Simulation summary

Calculations on bismuth orthotantalate (P-1) with r2SCAN meta-GGA yield a hole mass (at 22° from c) of 0.77 m_e, a hole mass (at 21° from a) of 1.7 m_e and a hole mass (at 7° from the normal to the ac plane) of 14 m_e.
Calculations on La5O4(TeO3)2Br3 (C2/m) with r2SCAN meta-GGA yield a hole mass (along b) of 2.3 m_e, a hole mass (at 6° from a) of 9.8 m_e and a hole mass (at 6° from the normal to the ab plane) of 14 m_e.